CaAgScN2 [R3m] by DFT (PBEsol) → density 5.008 g cm⁻³, ⟨dNN⟩ 2.208 Å, cell length a 3.447 Å, c-axis lattice parameter 21.36 Å, mean distance between the silver site and the 3 closest atoms 2.234 Å